Computed values

With DFT-PBEsol, we obtain for silicon substituting for tin (Si$_\text{Sn}$) in cubic Rh$_{7}$Sn (Fm$\bar{3}$m, No. 225) (substituted fraction x = 1/4) a substitution energy of -0.8 eV.
Calculations on cadmium substituting for zinc (Cd$_\text{Zn}$) in tetragonal GaLiS$_{4}$Zn$_{2}$ (I$\bar{4}$2m, No. 121) (substituted fraction x = 1/8) with DFT (LDA) (remark: doubtful: it includes the strain energy of another functional's geometry) yield a substitution energy of 0.5 eV.
Calculations on P substituting for S in Mg2OS (Pmmn) (1 in 8) with r2SCAN+D3(BJ)-ATM yield a substitution energy of 3.5 eV.
Calculations on boron substituting for carbon (B$_\text{C}$) in hexagonal ordered Ta$_{2}$Ga$_{0.5}$Al$_{0.5}$C (P$\bar{6}$m2, No. 187) (substituted fraction x = 1/8) with DFT-HSE06 (remark: doubtful: it includes the strain energy of another functional's geometry) yield a substitution energy of 0.0 eV.
Calculations on selenium substituting for sulfur (Se$_\text{S}$) in tetragonal titanium disulfide (I4$_{1}$/amd, No. 141) (substituted fraction x = 1/32) with AM05 (remark: doubtful: it includes the strain energy of another functional's geometry) yield a substitution energy of 0.3 eV.
Calculations on P substituting for As in Cs2Al2As2O9 (P-1) (1 in 8) with r2SCAN+D3(BJ)-ATM (remark: doubtful: the cell isn't fully relaxed) yield a substitution energy of -4.0 eV.
Calculations on Pb substituting for Sb in BaSbAs2 (C2/m) (1 in 8) with DFT-HSE06 yield a substitution energy of 0.5 eV.
Calculations on iodine substituting for bromine (I$_\text{Br}$) in triclinic AuBr$_{2}$Se$_{6}$ (P$\bar{1}$, No. 2) (substituted fraction x = 1/6) with HSE06+D3(BJ) (remark: doubtful: it includes the strain energy of another functional's geometry) yield a substitution energy of 0.0 eV.
With BEEF-vdW, we obtain for tungsten substituting for hafnium (W$_\text{Hf}$) in tetragonal Au$_{4}$HfMn (P4/mmm, No. 123) (substituted fraction x = 1/4) (remark: doubtful: it includes the strain energy of another functional's geometry) a substitution energy of 3.2 eV.
Calculations on Sn substituting for As (site 3 of 3) in Al6P2As3Sb (P3m1) (1 in 9) with DFT-HSE06 yield a substitution energy of 2.6 eV.
With DFT-r2SCAN, we obtain for scandium substituting for titanium (Sc$_\text{Ti}$) in hexagonal Ga$_{6}$Ti (P6$_{3}$/mmc, No. 194) (substituted fraction x = 1/6) a substitution energy of -0.4 eV.
With PET-OMat-S (machine-learned potential), we obtain for Co substituting for Pt (site 1 of 4) in Pt2Ag (P3) (1 in 24) a substitution energy of 0.4 eV.
With r2SCAN+rVV10, we obtain for silver substituting for nickel (Ag$_\text{Ni}$) in tetragonal AlNi$_{2}$Ti$_{2}$ (P4/mbm, No. 127) (substituted fraction x = 1/12) (remark: doubtful: it includes the strain energy of another functional's geometry) a substitution energy of 1.5 eV.
Calculations on aluminum substituting for gallium (Al$_\text{Ga}$) (site 2 of 2) in trigonal Ga$_{3}$O$_{2}$Sc$_{9}$ (P$\bar{3}$m1, No. 164) (substituted fraction x = 1/6) with PET-MAD-S 1.6 (machine-learned potential) yield a substitution energy of 0.3 eV.
Calculations on O substituting for N in Ti4InGeN2 (P-6m2) (1 in 8) with SevenNet-0 (machine-learned potential) yield a substitution energy of -0.6 eV.
With DFT-PBEsol, we obtain for iridium substituting for gallium (Ir$_\text{Ga}$) in zinc-blende gallium arsenide (substituted fraction x = 1/16) (remark: doubtful) a substitution energy of 2.2 eV.